Simulation summary

## ruthenium (P6_3/mmc), H adatom on the (0001) surface, unreconstructed, with the B step (close-packed, with a triangular microfacet), on the vicinal (01-19) surface with terraces 10.5 Å wide on average, between A and B steps in turn, one H per 8.1 Å of step, with H at the step, in an hcp hollow, bonded to 1 Ru of the step's foot and 2 Ru of the terrace
DFT (PBEsol) results
remark: not checked against measurements; on a coarse k-mesh; may be a saddle
E − E(most stable step site): 0.24 eV